[r2SCAN meta-GGA] TaAg2 intermetallic in No. 191: lattice parameter a = 4.674 angstrom, unit-cell edge length c = 2.702 angstrom, calculated density = 12.88 g/cm^3, average nearest-neighbour interatomic distance = 2.700 angstrom, mean interatomic distance between tantalum and its 14 nearest neighbouring atoms = 2.973 angstrom
[DFT (PBEsol)] titanium molybdenum chromium carbide (TiMo2CrC4) in No. 25: lattice parameter a = 2.876 angstrom, cell length b = 5.476 angstrom, unit-cell edge length c = 4.935 angstrom, calculated density = 7.260 g/cm^3, average nearest-neighbour interatomic distance = 2.099 angstrom, mean interatomic distance between titanium and its 6 nearest neighbouring atoms = 2.216 angstrom
[DFT (PBEsol)] rubidium scandium indium chloride (RbScIn2Cl6) in No. 146, Pb atom occupying an In lattice site (Pb_In) (site 2 of 2), sublattice concentration 1/6: lattice parameter a = 7.636 angstrom, unit-cell edge length c = 18.62 angstrom, mean distance between the dopant and its 6 nearest neighbours = 3.282 angstrom, atomic volume change ΔΩ/Ω_0 = -0.672 %
[r2SCAN meta-GGA] silver bismuth telluride (Ag3BiTe4) in No. 12: lattice parameter a = 11.78 angstrom, cell length b = 8.536 angstrom, unit-cell edge length c = 4.444 angstrom
[r2SCAN meta-GGA] Bi3AsSe2 in C2/c: lattice parameter a = 7.045 angstrom, cell length b = 13.93 angstrom, unit-cell edge length c = 7.427 angstrom, calculated density = 8.557 g/cm^3, average nearest-neighbour interatomic distance = 2.983 angstrom, conventional-cell β = 113.7 degrees
[r2SCAN meta-GGA] PdZrWSe6, Sb substituting for Se (site 4 of 6) in a sheet, 1 in 18: lattice parameter a = 3.441 angstrom, cell length b = 19.06 angstrom, thickness between the outermost atoms = 4.281 angstrom, ΔA_atom/A_atom = 0.200 %
[r2SCAN meta-GGA] CdCu2S2SiTe2 in No. 5, Cl atom occupying a Te lattice site (Cl_Te), sublattice concentration 1/8: lattice parameter a = 12.07 angstrom, cell length b = 5.861 angstrom, unit-cell edge length c = 5.920 angstrom, mean distance between the dopant and its 4 nearest neighbours = 3.042 angstrom, atomic volume change ΔΩ/Ω_0 = 0.919 %
[r2SCAN meta-GGA] In8Sn in I4/mmm: lattice parameter a = 9.693 angstrom, unit-cell edge length c = 5.079 angstrom, calculated density = 7.218 g/cm^3, average nearest-neighbour interatomic distance = 3.224 angstrom, separation of the closest pair of atoms = 3.217 angstrom